crystal & space group & system & method & theoretical smallest direct gap [eV] \\
\hline
TlGeI3 & Pnma & (010) surface, 6.5 Å film & DFT (PBEsol) & 2.023 \\
MgCN$_{2}$ (magnesium cyanamide) & I-42d & (1 1 0) surface plane, 6.3 Å thin film & vdW-DF2 & 4.473 \\